DFT results

monoclinic Hg3Te2S [C2, monoclinic] by DFT-HSE06 (remark: doubtful: it includes the strain energy of another functional's geometry) → mixing energy relative to HgTe and HgS in the P3221 structure 25.46 meV atom⁻¹